Formula & Symmetry & System & lab value & Functional & Remark & Result \\
\hline
hexagonal TaB$_{2}$ & - & (0001) in-plane biaxial strain of +1.5%, no out-of-plane cell relaxation & - & DFT (PBEsol) & - & average DOS within approximately ±0.2 eV of the Fermi level 0.333 states/eV per atom; Fermi-surface average of v$_{F}$ 8.603 10⁵ m/s; E(ε) − E(0) 9.264 meV/atom; direction-averaged in-plane stress σ$_{ip}$ (positive for tension) 10.70 GPa \\
γ-LiV$_{2}$O$_{5}$ & - & - & - & TPSS & doubtful: it includes the strain energy of another functional's geometry & enthalpy of formation -2.32 eV/atom \\
BiScO$_{3}$ & R3c & constrained to the BiFeO$_{3}$ lattice & - & rSCAN & - & calculated smallest direct gap 3.450 eV \\
Al$_{3}$P$_{2}$As & P3m1 & ε_[0001] = -1%, uniaxial & - & DFT (PBE) & - & E(ε) − E(0) 0.952 meV/atom; uniaxial stress (+ tensile, − compressive) -1.384 GPa \\
Li$_{7}$Sn$_{2}$ & Cmmm & - & - & DFT (PBE) & - & average DOS within approximately ±0.4 eV of the Fermi level 0.171 states/eV per atom; Voigt–Reuss–Hill shear modulus 24.29 GPa; Young's modulus (Voigt–Reuss–Hill average) 56.37 GPa; ν$_{VRH}$ 0.160; isotropic aggregate V$_{P}$ 4.494 km s⁻¹; transverse acoustic velocity v$_{T}$ in polycrystalline form 2.858 km s⁻¹ \\
HfZrO$_{4}$ & Pc & ε_[100] = -1%, uniaxial & - & DFT (PBE) & - & E(ε) − E(0) 0.838 meV/atom; uniaxial stress (+ tensile, − compressive) -2.208 GPa \\
Ca2Ni6P5 & I4/mmm & at 2 GPa & - & r2SCAN meta-GGA & - & average DOS within approximately ±0.4 eV of the Fermi level 0.527 states/eV per atom \\
AgZn$_{3}$ & P-6m2 & +1.2% (0001) biaxial strain & unstrained Ag0.25Zn0.75 (alloy, P63/mmc): band gap 0 eV (a metal, no gap) & LDA (VWN) & - & calculated VBM–CBM gap 0.00 eV \\
HfSnS$_{4}$ & P-3m1 & - & - & rev-vdW-DF2 & - & directional harmonic mean hole mass ⟨1/m$_{h}$*⟩⁻¹ 0.792 m_0 \\
Mg3Be3Zn2S8 & C2/m & at 2 GPa & - & WC & - & calculated smallest direct gap 1.657 eV \\
AlBNAs & Pmm2 & - & - & PBE+D3(BJ) & - & average DOS within approximately ±0.2 eV of the Fermi level 0.200 states/eV per atom; Fermi-surface average of v$_{F}$ 8.256 10⁵ m/s \\
WMoS$_{3}$Se & P3m1 & (0001) in-plane biaxial strain of +3%, no out-of-plane cell relaxation & - & DFT (PBEsol) & - & calculated smallest direct gap 1.268 eV \\
Ga$_{4}$N$_{3}$As & Pmm2 & under +2.25% shear between [010] and [100] & - & r2SCAN meta-GGA & - & average DOS within approximately ±0.2 eV of the Fermi level 0.077 states/eV per atom \\
HfZrGe$_{2}$O$_{8}$ & I-4 & - & - & HSE06@PBE & - & calculated smallest direct gap 6.033 eV \\
Sr$_{2}$ZrSnO$_{6}$ & C2/m & - & - & DFT (PBEsol) & - & calculated VBM–CBM gap 3.67 eV \\
TiBr$_{2}$ & - & nanosheet, uniaxial strain of -1.2% parallel to the shortest primitive vector & - & DFT (PBEsol) & - & ionization energy 4.35 eV \\